Calculated properties

When a neutral vacant Y site in perovskite O3RuY (Y-rich growth conditions) is calculated with r²SCAN, the defect formation energy (no ionic relaxation) is 9.48 eV and the change in net magnetisation is 1 μ_B.
When the (100) surface of H6K2N3Na (P4_2/m) (terminated by 2 H over 2 H, 2 N, 2 H, NaN (out of NaNH2) and 4 K and, on the other side, terminated by Na over 2 H (out of NaNH2), 2 H, 3 N, 2 H and 4 K) is calculated with r²SCAN, the mean E_surf is 0.28 J m-2, the occupied surface-state energy referenced to the valence band top is 0.63 eV and the directionally averaged mean tensile surface stress f is 0.0 N/m.
When an O self-interstitial in zinc diselenite (Pbcn) is calculated with HSE06 (remark: further charges may be stable), the (0/-2) defect level above the top of the valence band is 2.19 eV and the (0/-2) defect level below the bottom of the conduction band is 2.21 eV.
When the (010) surface of magnesium diselenite (Pbcn) (terminated by Mg over 3 O, 2 Se, 2 O, 2 O, 2 Se, 3 O, Mg and Mg) is calculated with r²SCAN, the E_surf is 0.61 J m-2.
We ran r²SCAN on a neutral Mg vacancy in brannerite-type MgV2O6 (C2/m) (Mg-rich) and found that its energy of formation is 9.54 eV.
We ran r2SCAN with HSE06 band edges on a vacant O site in K3O8P2Sm (P2_1/m) (2e site (0.94, 0.25, 0.9)) (remark: further charges may be stable; By its imaginary polar vibration the perfect crystal would distort at 0 K, and these numbers are for the undistorted form) and found that its unpaired-spin count for q = +2 is 0.00, its unpaired-spin count for q = +1 is 1 and its unpaired-spin count for q = 0 is 0.00.
We ran r2SCAN with HSE06 band edges on Mg on In's site in SrIn2O4 (Pnma) (site 4c at 0.07 0.25 0.39) and found that its emission bandwidth at 300 K for electron capture by a center of charge 0 is 0.68 eV.
When the (010) surface of wurtzite-stannite copper zinc germanium sulfide (Pmn2_1) (terminated by Cu2S2 over ZnGeS2, from the bulk band edges) is calculated with r²SCAN, the electron affinity χ is 4.15 eV.